Computed values

vdW-DF2 predicts that Pb2Sn3HgSe6 in Cm has an energy of formation of -0.44 eV/atom.
SOGGA predicts that Zn₅Ag₃Al₄ in Cm has an energy of formation of -0.02 eV/atom.